DFT results

freestanding Hf0.5Zr0.5O2 membrane with (110) faces and 4 cation layers, derived from the tetragonal P42/nmc polymorph, indexed on a 3.6 × 3.6 × 5.2 Å cell, Hf and Zr in alternate planes, with 2 × (O replaced by 2 F) on each face per 26 Å² cell; LDA on r2SCAN+rVV10 geometries (remark: not checked against measurements; the film left that phase as it relaxed, and what it became depends on the search; the bare film was held to its symmetry); ΔE_rxn per O exchanged for 2 F (clean-slab reference, HF consumed, H2O formed, negative if favored) -3.300 eV
Al7BN8 (Cm), interstitial Mg, an ordered alloy; HSE06 (remark: a lower state may be missing; the guest may have taken a host atom's site; the carriers may be the host's own; a charge may not be stable; this method missed its lab check on levels); zero-phonon line for hole capture in charge state +1 2.89 eV; lattice relaxation energy for hole capture by the +1 charge state 1.36 eV; peak emission energy Eem for hole capture at charge +1 (if radiative) 1.53 eV; free-to-bound emission linewidth at 300 K (hole capture in charge state +1) 0.82 eV
hydroxyl-covered monoclinic HfO2(-111) with OH densities of 2.3 nm⁻² (terminal) and 2.3 nm⁻² (bridging), C atom (in C7H9Ru; bonded to 3 H and C) of the adsorbed product of the step O-H* + Ru(EtCp)(dmpd) → O-Ru(EtCp)* + Hdmpd (dmpd = 2,4-dimethylpentadienyl), coverage 0.76 per nm²; HSE06 ΔSCF on r2SCAN+rVV10 geometries (remark: not checked against measurements; the product may have lower forms); core-level C 1s binding-energy shift (relative to C bonded to 3 H and C in gaseous Ru(EtCp)(dmpd), 1.52 Å from its heavy neighbour) -0.44 eV
H-saturated Si(110) (one H bonded to each top Si atom) after 3.2 H per nm² has been adsorbed, removal of one surface atom as SiH4(g), 1.25 nm² cell; RPBE//r2SCAN+rVV10 (remark: not checked against measurements; a rebuilt layer, which a real surface needn't reach; an upper bound); energy required for removal at the least strongly held site found, any ligands being taken from the surface 0.96 eV
wurtzite AlN with zirconium substituted on 6.25% of cation sites and a compensating cation-vacancy concentration of 2.08% of cation sites, (0001) film at 0% biaxial strain, one quasi-random Al44Zr3N48 cell; LDA (remark: the same calculation in r2SCAN+rVV10 missed its lab check); high-frequency dielectric constant perpendicular to the c axis 4.75; high-frequency dielectric constant parallel to the c axis 5.00
Ir3ScSi7 (R-3c), r2SCAN structure; r2SCAN + Boltzmann transport with a constant mean free path (remark: this method missed its lab check; its Fermi surface is small, so slight doping could change this greatly; the mean Hall coefficient's sign depends on the scattering that is assumed); ordinary Hall coefficient R0 at 295 K in a weak field parallel to a (negative for electron-like carriers) -45.8 ×10⁻¹⁰ m³/C; ordinary Hall coefficient R0 in the low-field limit (T = 295 K, H ∥ c, negative for electrons) -247 ×10⁻¹⁰ m³/C; ordinary RH at 295 K (low-field limit, directional average, negative if electron-like) -113 ×10⁻¹⁰ m³/C
bilayer α-In2Se3 with oppositely polarized layers (tetrahedral sides outward) sliding from AbBcA BaCcB into AbBcA CbAaC registry, at -1% biaxial strain, sites lettered from the bottom, anions in capitals; rev-vdW-DF2 (remark: not checked against measurements; a layer's own planes slip at some shifts, so it may keep its form only by symmetry; sensitive to the choice of valence shells); shear DW energy (FK model) 0.668 eV/nm; tensile domain-wall energy per unit length in the FK model 1.232 eV/nm; FK-model width of a tensile domain boundary 6.09 nm
amorphous In-Ga oxide (In:Ga = 3:1), Ga atom (bonded to 4 O at 1.82 to 1.85 Å), defect-free, quenched sample 4; HSE06 on r2SCAN geometries (remark: such values missed their lab check; a learned potential made the glass); NQCC C_Q for Ga-71 8.9 MHz
α-AlF3(01-12), six-coordinated site, ligand transfer F* + TiCl4 → Cl* + TiFCl3, which hands Cl to a top Al atom (originally bonded to 6 F), 1.92 nm² cell; transition-state theory on RPBE//r2SCAN+rVV10 (remark: r2SCAN+rVV10 missed its lab check on barriers; a higher saddle may lie on the way; a lower path may exist; the products lie above the transition state); log10(rate/s⁻¹) per free site, from the gas at 1 Torr and 250 °C -9.4; log10(rate/s⁻¹) per free site, from the gas at 1 Torr and 350 °C -7.7
Sn_Ti in TiSi2(111) (C54 phase, Si-terminated, site depth 1.8 Å), axes a < b < c, Sn relaxes off the site; r2SCAN+rVV10 on rescaled rev-vdW-DF2 geometries (remark: the same calculation in rev-vdW-DF2 missed its lab check on pure metals; the clean surface is partly reconstructed; metastable, as the impurity lies lower away from the site); ΔE_sub for host + α-Sn(s) → Sn-substituted host + Ti(s) 3.64 eV; seg. energy (ref. like site at depth 4.7 Å, negative favors this site) -1.28 eV
copper (Fm-3m), substitutional Ge solute on the Cu site at a coherent (111) twin boundary; r2SCAN (remark: not checked against measurements); ΔE_seg (site adjacent to the fault plane, nearest position, negative = segregation favored) -0.066 eV
neutral Ni atom interacting with a neutral As atom in vacuum, lowest electronic state found, head-on collision, by centre-of-mass energy; scalar-relativistic r2SCAN (remark: not checked against measurements); distance of closest approach r0 at E = 1 eV 1.648 Å; distance of closest approach r0 at E = 3 eV 1.570 Å; distance of closest approach r0 at E = 10 eV 1.419 Å; distance of closest approach r0 at E = 30 eV 1.223 Å; distance of closest approach r0 at E = 100 eV 0.992 Å; distance of closest approach r0 at E = 300 eV 0.785 Å
amorphous In-Ga-Zn oxide (In:Ga:Zn = 2:1:1), Zn atom (bonded to 5 O; to 4 O without the defect; 2.77 Å from the defect) at interstitial H (charge +1; as a hydroxyl; nearest metals Ga at 2.5 Å, In at 2.6 Å, In at 2.6 Å, Zn at 2.8 Å and In at 2.9 Å); HSE06 on r2SCAN geometries (remark: such values missed their lab check; a learned potential made the glass); ⁶⁷Zn NQCC (C_Q) -28.8 MHz
gas-phase reaction SiHMe3 → SiHMe2 + Me; a collision-limit estimate on ωB97M-V//PBE0-D3(BJ) (remark: not checked against measurements); log10 k∞ (s⁻¹), upper bound, 200 °C -24.1; log10 k∞ (s⁻¹), upper bound, 300 °C -16.6; log10 k∞ (s⁻¹), upper bound, 400 °C -11.3
anatase titanium(IV) oxide, Y-H pair (Y_Ti–H_i), charge 0; r2SCAN; Bader charge of one O atom 1.1 Å from the defect center -1.35 e; ⟨q_Bader⟩ over 3 O atoms at 2.3 Å from the defect centre -1.20 e; ⟨q_Bader⟩ over 2 Ti atoms at 2.5 Å from the defect centre 2.30 e; ⟨q_Bader⟩ over 2 O atoms at 2.8 Å from the defect centre -1.19 e; ⟨q_Bader⟩ over 2 O atoms at 3.2 Å from the defect centre -1.19 e; Bader charge of one O atom 3.5 Å from the defect center -1.19 e
gaseous BaH2; PBE0-D3(BJ); dipole moment of the molecule, μ 6.94 D; HOMO level -5.22 eV; calculated ΔE_HOMO-LUMO 3.81 eV; ZPE 16.0 kJ/mol; S°_298 240 J/(mol K); harmonic vibrational frequency of the most intense IR band 1115 cm-1
Si vacancy near the interface of SiO2 on Si(001) under 1.5% biaxial tension, 7.6 Å into the Si from interface 1, at a site bonded to 4 Si; TASK (remark: one site in one model; the defect moves or rebonds away from this site; the same calculation in HSE06 missed its lab check); effective electron correlation energy, U_eff, of the defect in charge state -1 0.42 eV
gaseous bis(acetylacetonato)nickel (Ni(acac)2), O atom (bonded to C and Ni; one of 4 alike), isolated molecule; HSE06 ΔSCF on r2SCAN+rVV10 geometries (remark: its lab check passed, but lacked some of these elements); O 1s CEBE (vs. vacuum, calibrated to one measured line) 537.03 eV; ΔBE(O 1s) vs. gas-phase H2O (reference O bonded to 2 H) -2.87 eV
amorphous InGaZnO_x (In/Ga/Zn molar ratio 1/1/2), In atom (with a share of the trapped electrons; neighbours O at 2.10, 2.20 and 2.21 Å; nearest metal In at 2.86 Å; 1.7 Å from the defect) at an O vacancy holding one H (charge -1; as H on metal; the missing O was bonded to 1 In, 1 Ga and 2 Zn; nearest metals In at 1.7 Å, In at 2.1 Å, Zn at 2.2 Å, Ga at 2.7 Å and Zn at 3.2 Å); HSE06 on r2SCAN geometries (remark: such values missed their lab check, which had only other elements; a learned potential made the glass; metals trap two of the electrons, and in HSE06 such forms are almost never as stable as charge +1; includes a lasting rearrangement of the glass); indium-115 quadrupolar coupling C_Q -268 MHz; electric field gradient asymmetry parameter 0.42
gas-phase bond cleavage in CoF2(NH2)⁻ yielding CoF(NH2) + F⁻; ωB97M-V//ωB97X-D3(BJ) (remark: not checked against measurements; a structure keeps a stray imaginary mode); energy of dissociation at 0 K 2.92 eV
amorphous InGaZnO_x (In/Ga/Zn molar ratio 2/1/2), In atom (bonded to 5 O; 3.70 Å from the defect) at interstitial H (charge +1; as a hydroxyl; nearest metals Ga at 2.3 Å, Ga at 2.5 Å, Zn at 2.7 Å, Ga at 3.3 Å and In at 3.3 Å); HSE06 on r2SCAN geometries (remark: such values missed their lab check, which had only other elements; a learned potential made the glass; includes a lasting rearrangement of the glass); indium-115 quadrupolar coupling C_Q -196 MHz
amorphous InGaZnO4 (cooled at 270 K/ps), In atom (bonded to 5 O; to 6 O without the defect; 3.61 Å from the defect) at interstitial H (charge -1; as a hydroxyl; nearest metals Zn at 2.4 Å, Ga at 2.4 Å, Ga at 2.5 Å, In at 2.7 Å and Zn at 2.7 Å); r2SCAN (remark: such values missed their lab check, which had only other elements; a learned potential made the glass; the structure isn't a minimum in HSE06; it may ionize in a larger cell; metals trap two of the electrons, and in HSE06 such forms are almost never as stable as charge +1; the sign means little, as η is near 1); indium-115 quadrupolar coupling C_Q 246 MHz; electric field gradient asymmetry parameter 0.90
amorphous In-Zn oxide (In:Zn = 1:1), O atom (neighbours Zn at 1.94 Å (which has 4 O), In at 2.09 Å (5 O), In at 2.24 Å (6 O), Zn at 2.27 Å (4 O); 1.68 Å from the defect) at an O vacancy (charge +2; the missing O was bonded to 1 In and 3 Zn; nearest metals Zn at 1.9 Å, In at 2.1 Å, Zn at 2.2 Å, Zn at 3.1 Å and Zn at 3.2 Å), 1 eV broadening, energy scale calibrated to ZnO's measured peak; LAK with a full core hole on r2SCAN geometries (remark: such values missed their lab check; a learned potential made the glass); O K-edge absorption onset at a cross section of 0.25 Mb 531.16 eV; normalized first moment of the O K-edge XAS spectrum over 528–548 eV 538.16 eV; E_peak (O K-edge XAS, peak 1 of 4) 533.9 eV; O K-edge XAS peak position (peak 2 of 4) 536.1 eV; O K-edge XAS peak energy E_peak (3rd of 4) 537.8 eV; energy position of peak 4 of 4 in the O K-edge X-ray absorption near-edge structure 541.8 eV
O2 adsorbed on Ir(111) with an O precoverage of 9.7 nm⁻², 1.03 nm² cell; rev-vdW-DF2 (remark: the layer rearranges into a higher form than its reference, and a lower one may exist; the search may have missed a lower arrangement of the layer); net QTAIM charge on the adsorbate -0.62 e; work-function difference between the surface with and without the adsorbate 0.21 eV; harmonic ν_max of the adsorbate 756 cm-1
a single Ru adatom at a B step (with a triangular microfacet), with Cu in every third site of its edge, of Ru(0001); RPBE (remark: functionals disagree on its spin; the added element's arrangement is assumed); step-foot site energy referenced to the terrace -0.420 eV
α-aluminum(III) oxide, F-vacancy pair (F_O–V_O), charge 0, spin 1/2, about C1 symmetry, nucleus: F with 3 Al at 1.77 to 2.07 Å, part of the defect, 2.53 Å from the atom with the most spin; DD-PBE0 on HSE06 geometries; isotropic part of the fluorine-19 hyperfine coupling 1151 MHz; ¹⁹F axial hyperfine parameter (A∥ − a_iso)/2 77.5 MHz; Voronoi spin population of the atom 0.087 electrons
gallium(III) antimonide, H in an interstitial position (H_i); r2SCAN+rVV10 with HSE06 band edges (remark: an unsure finite-size correction; spin-orbit coupling matters here, and is left out); (+1/-1) charge transition level above the VBM 0.42 eV; (+1/-1) charge transition level below the CBM 0.46 eV
gaseous Mn(CO)3, name: tricarbonylmanganese; CCSD(T)//ωB97X-D3(BJ) (remark: not checked against measurements; spin-contaminated); vertical ionization potential 6.89 eV; vertical first electron affinity 1.11 eV
interstitial C at the interfaces of SiO2 with both polar surfaces of 4H-SiC, 3.3 Å into the amorphous SiO2 from interface 1, the Si face, (0001), of 4H-SiC against SiO2, bonded to 1 O + 1 Si at charge +2, bonded to 1 O + 2 Si at charge -2; HSE06 (remark: one site in one model; shallow levels aren't counted; includes a wider rearrangement of the stack); thermodynamically stable charge state with EF at the 4H-SiC valence band maximum 2 e; stable charge state at the CBM of 4H-SiC -1 e
rutile tin(IV) oxide, oxygen–tin divacancy (V_O–V_Sn), charge -1, spin 1/2, about C1 symmetry, nucleus: Sn with 6 O at 2.06 to 2.09 Å, 3.58 Å from the atom with the most spin; PBEsol on HSE06 geometries; Voronoi spin population of the atom -0.001 electrons
amorphous InGaZnO_x (In/Ga/Zn molar ratio 4/2/3), In atom (bonded to 4 O; to 5 O without the defect; 2.43 Å from the defect) at an O vacancy (charge +2; the missing O was bonded to 2 In, 1 Ga and 1 Zn; nearest metals Ga at 2.1 Å, In at 2.4 Å, In at 2.5 Å, Zn at 2.7 Å and In at 3.0 Å); LAK on r2SCAN geometries (remark: such values missed their lab check, which had only other elements; a learned potential made the glass); indium-115 quadrupolar coupling C_Q -170 MHz
gas-phase reaction PH2(tBu) → PH2 + tBu; r2SCAN-D4//PBE0-D3(BJ); bond dissociation enthalpy at 298 K 241.5 kJ/mol